DFT results

crystal; space group; functional; Debye characteristic temperature from elastic data [K]
trigonal Mg3Cd2ZnTe6; No. 156; PBEsol; 173.5
cubic MgIrPtZn; No. 216; PBEsol; 325.8
Ba2AgP; R-3m; PBEsol; 163.2
rhombohedral CaIrGe2; No. 166; PBEsol; 238.9
cubic MgRuTe; No. 216; PBEsol; 220.8
hexagonal BaCdSe2; No. 194; HSE12+SOC; 177.2
orthorhombic Ta2W2CN3; No. 25; PBEsol; 578.0
monoclinic HfSn3O8; No. 12; PBEsol; 504.7
monoclinic CaYAgS3; No. 12; PBEsol; 319.2
CsTlIn2I4; P2/m; PBEsol; 102.6
Ti2TaAl5; Pmmm; HSE06; 544.0
orthorhombic HfPt5; No. 65; HSE06; 281.6
rhombohedral ordered Mg0.75Hg0.25Se0.5Te0.5; No. 160; PBEsol; 181.6
monoclinic ordered Cs0.5Rb0.5CuBr0.5Cl1.5; No. 8; PBEsol; 170.6
BAl6P6As; R3m; revPBE0; 545.9
monoclinic VMo2; No. 12; PBEsol; 462.1
monoclinic BaSrAsSbO6; No. 8; PBEsol; 400.7
tetragonal ZrAlC2; No. 123; PBEsol; 671.5
ZrNbCO; P4/mmm; PBEsol; 622.8
HfSnO4; P2/c; PBEsol; 358.8
monoclinic LaSO3Cl; No. 11; PBEsol; 248.5
monoclinic Ga3SeS; No. 10; PBEsol; 304.6
tetragonal magnesium gallium selenide (MgGa2Se4); No. 111; LDA; 241.3
tetragonal Cs2HgSnTe4; No. 121; PBEsol; 109.3